First-principles data

compound	system	functional	remark	binding energy Eb of the carbon 1s level with respect to the vacuum level of the surface without adsorbates (calibrated to one measured line) [eV]
OCH₃-terminated α-cristobalite SiO₂(101) (4.9 OCH₃/nm²)	surface C atom (bonded to 3 H, and to C of the adsorbate; 1.7 Å above the adsorbate-free surface's top heavy atom) beside reacted GaMe3 (split into C2H6Ga (on O) and C2H6 (with CH3 from the slab, with no bond to the surface)), coverage 0.61 per nm²	r²SCAN ΔSCF on r²SCAN+rVV10 geometries	its lab check passed, but had no case like this; other products may be lower	289.62